{"formula": "OH-terminated amorphous SiO2 (4.1 OH/nm²)", "case": "reaction O-H* + O-SiHMe2* → (O)2SiMe2* + H2 (later ligand exchange; following O-H* + SiH2Me2 → O-SiHMe2* + H2; the grafted Si is bonded to one O of the surface), 1.45 nm² supercell", "xc": "ωB97M-V//r2SCAN+rVV10 with a CCSD(T) cluster correction", "remark": "r2SCAN+rVV10 missed its lab check on barriers; one patch of a glass that a learned potential made", "activation barrier [eV]": 1.87, "reverse barrier (from the adsorbed products) [eV]": 2.56}
{"formula": "β-Ga2O3", "case": "(N_O + Sn_Ga) complex, charge +1, spin 1/2, on the Ga site with 6 O at a mean 2.00 Å and the O site with 3 Ga at a mean 1.87 Å, about Cs symmetry, nucleus: Ga with 6 O at 1.93 to 2.09 Å, 3.42 Å from the atom with the most spin", "xc": "PBEsol on HSE06 geometries", "quadrupole coupling eQVzz/h of ⁶⁹Ga [MHz]": 9.36, "net spin on the atom (in its Voronoi cell) [electrons]": -0.001}
{"formula": "amorphous oxide with a metal composition of In:Ga:Zn = 3:1:1", "case": "O atom (bonded to 2 In and 1 Zn; 3.88 Å from the defect) at an O vacancy (charge +2; the missing O was bonded to 3 In and 1 Zn; nearest metals In at 2.2 Å, In at 2.4 Å, Zn at 2.7 Å, In at 2.7 Å and Zn at 2.9 Å)", "xc": "DFT (r2SCAN)", "remark": "not checked against measurements; a learned potential made the glass; without the cell's charged background, about 0.2 eV higher per unit of positive charge; with the core hole its sign may differ", "initial-state O 1s binding-energy shift (relative to its element's mean in the defect-free film) [eV]": 0.55, "initial-state O 1s binding-energy shift (relative to the same atom without the defect) [eV]": 0.22}
{"formula": "polar orthorhombic (Pca21) HfO2 with Gd on 6.25% of the cation sites and compensating vacancies on 1.56% of the O sites", "case": "(001) film at -3% biaxial strain, one quasi-random Hf30Gd2O63 cell, lowest unconstrained path found for polarization reversal in 32 formula units", "xc": "r2SCAN+rVV10", "remark": "4f levels left out", "volume per cation site (at the transition state) [Å³]": 32.32, "theoretical band gap (at the transition state) [eV]": 3.85}
{"formula": "the gas-phase dissociative electron attachment e⁻ + BCl2(hmds) → BCl2⁻ + hmds", "case": "hmds: bis(trimethylsilyl)amido", "xc": "r2SCAN-D4//ωB97X-D3(BJ)", "remark": "not checked against measurements", "thermochemical threshold energy at 0 K [eV]": 4.12}
{"formula": "Bi atom occupying an Zr site in amorphous Ni50Zr50", "case": "unweighted average over sites", "xc": "RPBE on r2SCAN geometries", "remark": "not checked against measurements; a learned potential made the glass; only 2 sites gave a value; sites were chosen for an easy hop of the host's atom", "binding energy to a neighbouring Zr vacancy (positive if they attract) [eV]": 0.14, "barrier to hop into a neighbouring Zr vacancy [eV]": 0.20}
{"formula": "Ge-O bond-breaking step in wet etching of SiGe (modeled by the Ge(SiH3)3-OH cluster) by liquid water", "case": "3 additional explicit water molecules, pure water, direct pathway without an adduct", "xc": "ωB97M-V/SMD//B3LYP-D4", "remark": "this method missed its lab check", "Gibbs energy of the reactant complex relative to the separated reactants (25 °C) [kJ/mol]": 14.5, "Gibbs energy of the transition state relative to the separated reactants (Ge-O forms, Ge-O breaks and 4 H transfers, 25 °C) [kJ/mol]": 107.4, "Gibbs energy of the product complex relative to the separated reactants (25 °C) [kJ/mol]": 12.0}
{"formula": "2H-MoTe2", "sg": "P63/mmc, No. 194", "case": "Pb_Mo defect", "xc": "r2SCAN+rVV10", "distance from the Pb atom to its nearest neighbour, Te (charge +1) [Å]": 2.93, "displacement of the Pb atom from the lattice site (charge +1) [Å]": 0.11, "distance from the Pb atom to its nearest neighbour, Te (charge 0) [Å]": 2.92, "displacement of the Pb atom from the lattice site (charge 0) [Å]": 0.14, "distance from the Pb atom to its nearest neighbour, Te (charge -1) [Å]": 2.92, "displacement of the Pb atom from the lattice site (charge -1) [Å]": 0.18}